We ran r2SCAN meta-GGA on oxygen vacancy near the SiO2/Si(001) interface (z = 0.6 Å into a-SiO2 (z = 0 at interface 2), bonding neighbors: 2 Si) (remark: one site in one model; shallow levels aren't counted) and found that its stable charge q for EV ≤ EF ≤ EC of Si is 0.00 e.